Q: What does HSEsol give for Y-site Cd (Cd_Y) in tetragonal YB₄ in #127 (1 in every 8 substituted)?
A: The DOS within ~0.4 eV of E_F is 0.103 states/eV per atom.

Task: estimate the DFT-HSE06 result for cubic WIrO₆ in #225.
Answer: DOS within ~0.4 eV of E_F 0.461 states/eV per atom

Task: estimate the DFT-PBEsol result for Co substituting for Cu in ZrRh2Cu in Fm-3m (1 in 8).
Answer: DOS within ~0.4 eV of E_F 0.756 states/eV per atom, near-E_F spin polarization -15.08 %, M_tot per cell 3.538 μB and maximum spin magnetic moment on a single atom 2.065 μB

Task: estimate the DFT-PBEsol result for Sb substituting for As (site 1 of 2) in B5N3As2 in Cm (1 in 6).
Answer: DOS within ~0.4 eV of E_F 0.073 states/eV per atom

Q: What does HSEsol give for In substituting for Sn (6-fold site) in LaRuSn3 in I4mm (1 in 15)?
A: The DOS within ~0.4 eV of E_F is 0.332 states/eV per atom.

Task: estimate the OFR2 result for a neutral Al self-interstitial (Alᵢ) in tetragonal Ti₂Al₅ in #139 (35-atom simulation cell).
Answer: DOS within ~0.4 eV of E_F 0.637 states/eV per atom

Task: estimate the DFT-PBEsol result for trigonal Co₃NiCu₄ in #156.
Answer: DOS within ~0.4 eV of E_F 0.952 states/eV per atom, near-E_F spin polarization -59.93 % and maximum spin magnetic moment on a single atom 1.604 μB

Q: What does DFT-HSE06 give for Zn-site Al (Al_Zn) in tetragonal MgSc₂Zn in #99 (1 in every 8 substituted)?
A: The DOS within ~0.4 eV of E_F is 0.629 states/eV per atom.

Q: What does DFT-r2SCAN give for Ti6CO2 in Pnnm?
A: The DOS within ~0.4 eV of E_F is 0.680 states/eV per atom.

Q: What does DFT-PBEsol give for Cu-site Cd (Cd_Cu) (site 4 of 5) in orthorhombic Pt₃AgCu₈ in #47 (1 in every 32 substituted)?
A: The DOS within ~0.4 eV of E_F is 0.433 states/eV per atom.

Q: What does r2SCAN+rVV10 give for Lu substituting for Mn in MnB in Cmcm (25% Lu)?
A: The DOS within ~0.4 eV of E_F is 0.436 states/eV per atom, the near-E_F spin polarization is -12.98 %, the M_tot per cell is 7.797 μB and the maximum spin magnetic moment on a single atom is 3.009 μB.

Q: What does DFT-PBEsol give for Cd-site As (As_Cd) in rock-salt CdO (1 in every 16 substituted)?
A: The DOS within ~0.4 eV of E_F is 0.049 states/eV per atom.

Task: estimate the r2SCAN+SOC result for NbW3Mo2C3 in P3m1.
Answer: DOS within ~0.4 eV of E_F 0.428 states/eV per atom

Q: What does DFT-PBEsol give for a neutral Ti-on-Al antisite in Ti2MoAlC2 in P63mc (48-atom cell)?
A: The DOS within ~0.4 eV of E_F is 0.405 states/eV per atom.

Task: estimate the DFT-r2SCAN result for Te-site Bi (Bi_Te) in tetragonal Cu₂NiZnTe₄ in #121 (1 in every 16 substituted).
Answer: DOS within ~0.4 eV of E_F 0.668 states/eV per atom

Task: estimate the SOGGA result for tetragonal SnPt₁₁Al₄ in #123 (middle pair).
Answer: DOS within ~0.4 eV of E_F 0.251 states/eV per atom

Task: estimate the HSE12s result for Co-site Rh (Rh_Co) in cubic CoPt₃ in #221 (1 in every 8 substituted).
Answer: DOS within ~0.4 eV of E_F 0.484 states/eV per atom, near-E_F spin polarization -8.73 % and maximum spin magnetic moment on a single atom 2.639 μB

Task: estimate the DFT-PBEsol result for neutral antisite In on the Al sublattice (In_Al) (next to 6 In and 3 La) in trigonal LaInAl in #157 (27-atom simulation cell).
Answer: DOS within ~0.4 eV of E_F 0.637 states/eV per atom

Q: What does MS-PBEl give for monoclinic HfMo₁₁Ge₄ in #9 (distant dopant pair)?
A: The DOS within ~0.4 eV of E_F is 0.468 states/eV per atom.

Q: What does DFT-HSE06 give for Cu-site Ag (Ag_Cu) (site 2 of 5) in orthorhombic SrZrCu₁₀ in #47 (1 in every 20 substituted)?
A: The DOS within ~0.4 eV of E_F is 0.407 states/eV per atom.

Task: estimate the DFT (LDA) result for MgGa6Al in P4/mmm.
Answer: DOS within ~0.4 eV of E_F 0.370 states/eV per atom

Q: What does DFT-HSE06 give for BaSbAsP in C2?
A: The DOS within ~0.4 eV of E_F is 0.036 states/eV per atom.

Q: What does DFT-PBEsol give for Sr-site La (La_Sr) in tetragonal Sr₂NiTaO₆ in #87 (1 in every 8 substituted)?
A: The DOS within ~0.4 eV of E_F is 0.186 states/eV per atom, the near-E_F spin polarization is 81.94 %, the M_tot per cell is 5 μB and the maximum spin magnetic moment on a single atom is 1.003 μB.

Task: estimate the rev-vdW-DF2 result for Mn substituting for Fe (next to 3 Co, 6 Fe and 3 Ni) in Fe2Co5Ni3 in P3m1 (25% Mn).
Answer: DOS within ~0.4 eV of E_F 1.402 states/eV per atom, near-E_F spin polarization -21.69 %, M_tot per cell 22.07 μB and maximum spin magnetic moment on a single atom 2.029 μB

Q: What does DFT-r2SCAN give for monoclinic Sc₈RuCu₂ in #12?
A: The DOS within ~0.4 eV of E_F is 0.721 states/eV per atom.

Task: estimate the DFT-PBEsol result for Ge-site Al (Al_Ge) (site 1 of 6) in rhombohedral SnGe₆Si in #160 (1 in every 24 substituted).
Answer: DOS within ~0.4 eV of E_F 0.127 states/eV per atom

Q: What does DFT-r2SCAN give for tetragonal Ba₂MgAu₃Zn₄ in #115?
A: The DOS within ~0.4 eV of E_F is 0.494 states/eV per atom.

Task: estimate the DFT-r2SCAN result for Mg2RuCoSb2 in C2/c.
Answer: DOS within ~0.4 eV of E_F 0.499 states/eV per atom, near-E_F spin polarization 2.69 % and maximum spin magnetic moment on a single atom 0.916 μB

Task: estimate the DFT-r2SCAN result for a neutral N interstitial in Ti3In in Fm-3m (32-atom cell).
Answer: DOS within ~0.4 eV of E_F 0.863 states/eV per atom, near-E_F spin polarization -19.32 % and maximum spin magnetic moment on a single atom 1.557 μB

Task: estimate the DFT-r2SCAN result for a neutral Cu vacancy (site 1 of 2) in Pt2Cu3 in C2/m (30-atom cell).
Answer: DOS within ~0.4 eV of E_F 0.603 states/eV per atom

Task: estimate the r2SCAN+SOC result for a neutral Sr-site vacancy (V_Sr) in trigonal BaSrPt in #156 (27-atom simulation cell).
Answer: DOS within ~0.4 eV of E_F 0.503 states/eV per atom

Task: estimate the DFT-HSE06 result for Mg substituting for Ba (next to 8 Ba, 4 Ca and 2 Sr) in Ba2SrCa in P4mm (1 in 16).
Answer: DOS within ~0.4 eV of E_F 1.124 states/eV per atom